DFT results

According to HSE06 on r2SCAN geometries, an In atom (bonded to 5 O; 2.87 Å from the defect) at an O vacancy holding one H (charge -1; as H on metal; the missing O was bonded to 2 In and 1 Ga; nearest metals In at 1.4 Å, In at 2.1 Å, Ga at 2.7 Å, Ga at 3.2 Å and Zn at 3.2 Å) in amorphous InGaZnO4 of low density (5.53 g/cm³) (remark: such values missed their lab check, which had only other elements; a learned potential made the glass; it may ionize in a larger cell; metals trap two of the electrons, and in HSE06 such forms are almost never as stable as charge +1) has a nuclear quadrupole interaction constant C_Q(¹¹⁵In) of -92 MHz.

At the r2SCAN level, an In atom (bonded to 6 O; 3.93 Å from the defect) at an O vacancy (charge 0; the missing O was bonded to 2 In and 1 Ga; nearest metals Ga at 1.6 Å, In at 2.0 Å, In at 2.2 Å, Ga at 3.0 Å and In at 3.5 Å) in amorphous In-Ga mixed oxide with a molar In-to-Ga ratio of 3:1 (remark: such values missed their lab check, which had only other elements; a learned potential made the glass) shows a nuclear quadrupole interaction constant C_Q(¹¹⁵In) of 277 MHz and an electric-field-gradient (EFG) asymmetry η of 0.65.

According to LAK on r2SCAN geometries, an In atom (with a share of the trapped electrons; neighbours O at 2.10, 2.16 and 2.19 Å; nearest metal In at 2.85 Å; 3.41 Å from the defect) at interstitial H (charge -1; as a hydroxyl; nearest metals In at 2.7 Å, In at 2.8 Å, In at 2.9 Å, In at 3.0 Å and In at 3.1 Å) in amorphous-phase In2O3 (remark: such values missed their lab check, which had only other elements; a learned potential made the glass; it may ionize in a larger cell; metals trap two of the electrons, and in HSE06 such forms are almost never as stable as charge +1) has a nuclear quadrupole interaction constant C_Q(¹¹⁵In) of -241 MHz and an electric-field-gradient (EFG) asymmetry η of 0.80.

At the HSE06 on r2SCAN geometries level, an In atom (bonded to 5 O; 2.82 Å from the defect) at interstitial H (charge -1; as a hydroxyl; nearest metals Zn at 2.3 Å, In at 2.5 Å, In at 2.6 Å, In at 2.8 Å and In at 2.8 Å) in amorphous In-Zn mixed oxide with a molar In-to-Zn ratio of 1:1 (remark: such values missed their lab check, which had only other elements; a learned potential made the glass; metals trap two of the electrons, and in HSE06 such forms are almost never as stable as charge +1; includes a lasting rearrangement of the glass) shows a nuclear quadrupole interaction constant C_Q(¹¹⁵In) of 260 MHz.

At the r2SCAN level, an In atom (bonded to 6 O; to 5 O without the defect; 2.45 Å from the defect) at interstitial H (charge -1; as a hydroxyl; nearest metals Ga at 2.4 Å, In at 2.4 Å, In at 2.7 Å, Ga at 2.9 Å and In at 2.9 Å) in amorphous In-Ga-Zn-O (In:Ga:Zn = 5:1:3) (remark: such values missed their lab check, which had only other elements; a learned potential made the glass; the structure isn't a minimum in HSE06; metals trap two of the electrons, and in HSE06 such forms are almost never as stable as charge +1; includes a lasting rearrangement of the glass) shows a nuclear quadrupole interaction constant C_Q(¹¹⁵In) of -129 MHz and an electric-field-gradient (EFG) asymmetry η of 0.74.

According to r2SCAN, an In atom (bonded to 5 O; 3.77 Å from the defect) at an O vacancy holding one H (charge +1; as H on metal; the missing O was bonded to 3 In and 1 Zn; nearest metals Zn at 2.0 Å, In at 2.2 Å, In at 2.5 Å, In at 2.5 Å and In at 3.6 Å) in amorphous In-Ga-Zn-O (In:Ga:Zn = 3:1:2) (remark: such values missed their lab check, which had only other elements; a learned potential made the glass) has a nuclear quadrupole interaction constant C_Q(¹¹⁵In) of 323 MHz and an electric-field-gradient (EFG) asymmetry η of 0.69.

According to HSE06 on r2SCAN geometries, an In atom (bonded to 6 O; 3.92 Å from the defect) at an O vacancy (charge 0; the missing O was bonded to 2 In and 1 Ga; nearest metals In at 1.6 Å, In at 1.8 Å, Ga at 2.8 Å, In at 3.2 Å and In at 3.9 Å) in amorphous In-Ga-Zn-O (In:Ga:Zn = 4:1:1) (remark: such values missed their lab check, which had only other elements; a learned potential made the glass; includes a lasting rearrangement of the glass) has a nuclear quadrupole interaction constant C_Q(¹¹⁵In) of 251 MHz.

At the HSE06 on r2SCAN geometries level, an In atom (neighbours O at 2.08, 2.20, 2.22, 2.25 and 2.46 Å; H at 1.79 Å; nearest metal Zn at 2.87 Å; 1.79 Å from the defect) at interstitial H (charge -1; as H on metal; nearest metals In at 1.8 Å, Zn at 1.9 Å, Ga at 2.7 Å, In at 2.9 Å and In at 3.3 Å) in amorphous In-Ga-Zn-O (In:Ga:Zn = 3:1:1) (remark: such values missed their lab check, which had only other elements; a learned potential made the glass; usually not the lowest form at this charge) shows a nuclear quadrupole interaction constant C_Q(¹¹⁵In) of -355 MHz and an electric-field-gradient (EFG) asymmetry η of 0.64.